## amorphous multicomponent oxide with In, Ga and Zn cations in a mole ratio of 1:3:6, O atom (bonded to 2 In and 1 Zn at 1.91 to 2.08 Å), pristine, quenched model 8
LAK on r²SCAN geometries results
remark: such values missed their lab check; a learned potential made the glass
quadrupole coupling C_Q of ¹⁷O: 4.16 MHz

## amorphous multicomponent oxide with In, Ga and Zn cations in a mole ratio of 2:3:1, O atom (bonded to 2 In and 1 Zn at 1.96 to 2.15 Å), pristine, quenched model 3
r²SCAN with semicore states results
remark: such values missed their lab check; a learned potential made the glass; the sign means little, as η is near 1
quadrupole coupling C_Q of ¹⁷O: 2.85 MHz

## amorphous In-Ga oxide (In:Ga = 1:5), O atom (bonded to 3 Ga at 1.87 to 1.99 Å), defect-free, quenched sample 4
LAK on r²SCAN geometries results
remark: such values missed their lab check; a learned potential made the glass
quadrupole coupling C_Q of ¹⁷O: 3.16 MHz

## amorphous Ga-Zn mixed oxide with a molar Ga-to-Zn ratio of 2:1, O atom (bonded to 1 Ga and 2 Zn at 1.81 to 1.93 Å), pristine, quenched model 6
LAK on r²SCAN geometries results
remark: such values missed their lab check; a learned potential made the glass
quadrupole coupling C_Q of ¹⁷O: 4.77 MHz

## amorphous In-Ga oxide (In:Ga = 2:1), O atom (bonded to 2 In and 1 Ga; 3.28 Å from the defect) at an O vacancy holding two H (charge 0; as two H on metals; the missing O was bonded to 2 In and 1 Ga; nearest metals Ga at 1.9 Å, In at 2.0 Å, In at 2.1 Å, In at 3.4 Å and In at 3.8 Å)
LAK on r²SCAN geometries results
remark: such values missed their lab check; a learned potential made the glass; the structure isn't a minimum in HSE06; includes a lasting rearrangement of the glass
quadrupole coupling C_Q of ¹⁷O: 4.99 MHz

## a-InGaZnO₄ model prepared by cooling at 270 K/ps, O atom (bonded to 1 Ga and 3 Zn; 2.44 Å from the defect) at interstitial H (charge +1; as a hydroxyl; nearest metals Zn at 2.3 Å, Zn at 2.6 Å, In at 2.7 Å, Ga at 2.7 Å and Zn at 2.7 Å)
HSE06 on r²SCAN geometries results
remark: such values missed their lab check; a learned potential made the glass; the sign means little, as η is near 1
quadrupole coupling C_Q of ¹⁷O: -1.63 MHz

## amorphous Ga-Zn mixed oxide with a molar Ga-to-Zn ratio of 1:1, O atom (bonded to 2 Ga and 2 Zn; to 2 Ga and 1 Zn without the defect; 2.93 Å from the defect) at interstitial H (charge -1; as a hydroxyl; nearest metals Zn at 2.4 Å, Ga at 2.5 Å, Ga at 2.6 Å, Zn at 2.7 Å and Ga at 3.0 Å)
DFT (r2SCAN) results
remark: such values missed their lab check; a learned potential made the glass; metals trap two of the electrons; includes a lasting rearrangement of the glass
quadrupole coupling C_Q of ¹⁷O: 2.49 MHz
field-gradient asymmetry η: 0.56

## amorphous In-Zn mixed oxide with a molar In-to-Zn ratio of 5:1, O atom (bonded to 3 In and 1 Zn at 2.01 to 2.50 Å), pristine, quenched model 7
LAK on r²SCAN geometries results
remark: such values missed their lab check; a learned potential made the glass
quadrupole coupling C_Q of ¹⁷O: 2.66 MHz

## amorphous In-Zn oxide (In:Zn = 2:1), O atom (bonded to 3 In and 1 Zn; 3.34 Å from the defect) at an O vacancy with one H 2.8 Å away (charge -1; as H on metal; the missing O was bonded to 3 In; the metals nearest to the vacant site are In at 1.4 Å, Zn at 2.0 Å, Zn at 2.4 Å, In at 2.5 Å and Zn at 3.2 Å)
HSE06 on r²SCAN geometries results
remark: such values missed their lab check; a learned potential made the glass; the structure isn't a minimum in HSE06; it may ionize in a larger cell; metals trap two of the electrons, and in HSE06 such forms are almost never as stable as charge +1
quadrupole coupling C_Q of ¹⁷O: 1.94 MHz

## amorphous In-Zn mixed oxide with a molar In-to-Zn ratio of 1:2, O atom (bonded to 2 In and 2 Zn at 1.97 to 2.25 Å), pristine, quenched model 6
r²SCAN with semicore states results
remark: such values missed their lab check; a learned potential made the glass
quadrupole coupling C_Q of ¹⁷O: 5.53 MHz

## amorphous multicomponent oxide with In, Ga and Zn cations in a mole ratio of 2:1:3, O atom (bonded to 1 In, 1 Ga and 1 Zn; to 2 In, 1 Ga and 1 Zn without the defect; 2.51 Å from the defect) at an O vacancy (charge +2; the missing O was bonded to 1 Ga and 3 Zn; nearest metals Zn at 2.2 Å, Ga at 2.2 Å, Zn at 2.2 Å, Zn at 2.6 Å and Ga at 3.2 Å)
LAK on r²SCAN geometries results
remark: such values missed their lab check; a learned potential made the glass; includes a lasting rearrangement of the glass
quadrupole coupling C_Q of ¹⁷O: -2.99 MHz

## amorphous In-Ga-Zn oxide (In:Ga:Zn = 2:1:2), O atom (bonded to 1 In, 1 Ga and 2 Zn; 2.91 Å from the defect) at interstitial H (charge -1; as a hydroxyl; nearest metals Ga at 2.3 Å, Ga at 2.5 Å, Ga at 2.6 Å, Zn at 2.6 Å and In at 2.6 Å)
DFT (r2SCAN) results
remark: such values missed their lab check; a learned potential made the glass; metals trap two of the electrons, and in HSE06 such forms are almost never as stable as charge +1; includes a lasting rearrangement of the glass; the sign means little, as η is near 1
quadrupole coupling C_Q of ¹⁷O: 3.94 MHz
field-gradient asymmetry η: 0.92